Calculated properties

zinc-blende AlAs [F-43m], Sb on Al's site, charge +2
functional: DFT (r2SCAN)
isotropic on-site force constant of Sb: 11.6 eV/Å²

diamond-cubic germanium, substitutional Sb impurity, in the q = +1 charge state
functional: DFT (r2SCAN)
isotropic on-site force constant of Sb: 11.2 eV/Å²

rhombohedral ZnInGaO4 (IGZO) [No. 160], Sb on the Ga site, ordered cell, defect charge +2
functional: DFT (r2SCAN)
isotropic on-site force constant of Sb: 40.7 eV/Å²

zinc-blende GaAs [F-43m], Sb on As's site, neutral
functional: DFT (PBEsol)
isotropic on-site force constant of Sb: 10.9 eV/Å²

wurtzite zinc monoxide, Sb on the Zn site, in the q = +3 charge state
functional: hybrid DFT (HSE06)
on-site force constant of Sb along the softest direction: 36.6 eV/Å²
intermediate principal on-site spring constant k_mid of antimony: 43.1 eV/Å²
maximum principal value of the onsite force-constant tensor Φii of the antimony atom: 43.1 eV/Å²

α-aluminum(III) oxide [No. 167], Sb on the Al site, charge state -2, Sb relaxed off-center
functional: DFT (PBEsol)
on-site force constant of Sb along the softest direction: 14.8 eV/Å²
intermediate principal on-site spring constant k_mid of antimony: 26.1 eV/Å²
maximum principal value of the onsite force-constant tensor Φii of the antimony atom: 26.1 eV/Å²